Simulation summary

| formula | symmetry | system | method | result |
|---|---|---|---|---|
| ordered W0.5Mo0.5 | R-3m | at 6 GPa | TPSS | N(E) within ~0.2 eV of EF 0.745 states/eV per atom; average band velocity magnitude at EF 6.959 10⁵ m/s |
| NaInO2 | R-3m | +2% uniaxial strain along [11-20] | LAK | conduction-band effective mass 0.30 m₀ |